DFT results

C in Fd-3m, O on C's site next to O on C's site, charge +1, spin 1/2, about Cs symmetry, nucleus: C with 4 C at 1.49 to 1.55 Å, 1.49 Å from the atom with the most spin by DD-PBE0 on HSE06 geometries => isotropic ¹³C hyperfine coupling constant -22.2 MHz, anisotropic ¹³C HFC A_aniso (A∥ = A_iso + 2A_aniso) 0.94 MHz, N↑ − N↓ in the atom's Voronoi cell -0.005 electrons
3C-carborundum in F-43m, #216, Si-site Cu (Cu(Si)), 3C polytype, charge +1, spin 1, about C3v symmetry, nucleus: C with 3 Si at 1.87 to 1.89 Å and 1 Cu at 2.00 Å, 2.0 Å from the atom with the most spin, mean of 3 alike by PBEsol on HSE06 geometries => isotropic ¹³C hyperfine coupling constant 16.0 MHz, anisotropic ¹³C HFC A_aniso (A∥ = A_iso + 2A_aniso) 12.9 MHz, N↑ − N↓ in the atom's Voronoi cell 0.298 electrons